First-principles data

orthorhombic BaTiSe2H2 (space group Pmm2, #25) / GGA-PBE / unit-cell parameter a: 3.707 Å / b: 3.886 Å / c-axis lattice parameter: 7.198 Å
baddeleyite (ZrO2), (001) face, 7.8 Å film / GGA-PBE / valence band maximum below the vacuum level: 7.11 eV
w-BN(10-10) slab, 4.4 Å film / GGA-PBE / valence band maximum below the vacuum level: 5.76 eV
wurtzite MgTe(11-20) slab, 11.5 Å film / r²SCAN / valence band maximum below the vacuum level: 6.14 eV
ordered Sb2S1.5Te1.5, neutral Vac_Sb (next to 1 S and 5 Te) in a sheet, 20-atom cell / PBE+D3 (remark: doubtful) / vacuum work function: 5.91 eV
monoclinic TiSn2SiO8 (space group C2/m, #12) / GGA-PBEsol / calculated bandgap energy: 1.64 eV
orthorhombic ordered Ga0.2In0.8Sb (space group Imm2, #44) / PBE+D4 / E_form: -0.06 eV/atom
rhombohedral CsSbF6(11-20) slab (space group R-3, #148), 7.6 Å film / r2SCAN+D3(BJ) / valence band maximum below the vacuum level: 10.02 eV
Al5InTeSe3S2, sheet / GGA-PBEsol (remark: doubtful) / valence band maximum below the vacuum level: 5.47 eV
CsOs2O6 (space group I41/amd), H substituting for O, 1 in 24 / r2SCAN+D3(BJ) / DOS near EF (about ±0.4 eV): 0.529 states/eV per atom
Cu3Au-type Cu3Pt / MACE-MPA-0 (machine-learned potential) / mean atomic volume: 13.0 Å^3/atom
trigonal Li2SnN2(11-20) slab (space group P-3m1, #164), 8.1 Å film / MACE-MPA-0 (machine-learned potential) / surface formation energy: 1.23 J m⁻²
rhombohedral MgZnSnGeO6 (space group R3, #146) / GGA-PBEsol / θD from elastic constants: 502.7 K
beta-Ga2O3 (space group C2/m), (100) surface, 11.9 Å film / GGA-PBEsol / valence band maximum below the vacuum level: 7.07 eV
orthorhombic AlCu(001) slab (space group Pmmn, #59), 5.2 Å film / GGA-PBE / vacuum work function: 3.77 eV
trigonal Cd2Zn4S5Se (space group P3m1, #156), Cu_Cd (next to 1 S and 3 Se), 1 in 6 / DFT-LDA (remark: doubtful: it includes the strain energy of another functional's geometry) / substitution energy E_sub: 0.51 eV